DFT results

[RPBE] HfMnZn2 (space group P63mc), compare: mixture: RPBE equilibrium volume = 16.30 Å³/atom, formation energy computed using the RPBE functional = -0.133 eV atom⁻¹, largest atomic magnetic moment calculated with the RPBE functional = 3.64 μ_B
[r2SCAN meta-GGA] Sr2NbMoO6 (space group P21/c): volume per atom = 13.0 Å³/atom
[r2SCAN meta-GGA] orthorhombic V2TiN3 (space group No. 71): volume per atom = 9.2 Å³/atom
[PBEsol+DMFT at 600 K with a fixed double counting] orthorhombic Ti2ScN2 (space group No. 71): proportion of states on the magnetic ions at the poorer edge of the DMFT band gap, defined as 0 if the gap is absent or set by a broad band = 0.00 %